Simulation summary

r²SCAN predicts that Mo on the Ti site (MoTi) in orthorhombic perovskite calcium titanate (12.5% Mo) (remark: doubtful: differences from other cells or methods may come from unequal k-meshes, smearings or other settings) has a largest local magnetic moment (spin contribution) of 0.966 μ_B.
HSE gives the (001) surface of NaRuBi2O6 [P21/c] (12.0 Å film) (remark: not the ground state) a largest local magnetic moment (spin contribution) of 1.808 μ_B.
PBEsol+U gives the (10-10) surface of β1-potassium hexafluorouranate(IV) (5.7 Å film) a largest local magnetic moment (spin contribution) of 1.675 μ_B.
GGA-PBEsol gives the In2MnZr2S6 (010) surface [C2/m, #12] (10.9 Å film) (remark: not the ground state) a largest local magnetic moment (spin contribution) of 3.956 μ_B.
LDA gives Li2CoGeS4 [Pc, #7] a largest local magnetic moment (spin contribution) of 2.149 μ_B.
HSEsol predicts that the (001) surface of TaTi2O6 [P42/mnm] (8.9 Å film) has a largest local magnetic moment (spin contribution) of 0.565 μ_B.
GGA-PBEsol gives Li3CeBi2 [P-3m1] a largest local magnetic moment (spin contribution) of 0.936 μ_B.
HISS predicts that the wolframite-type iron vanadate (001) surface (4.8 Å film) (remark: not the ground state; doubtful: the result may have an error that comes from the set-up or the analysis) has a largest local magnetic moment (spin contribution) of 3.998 μ_B.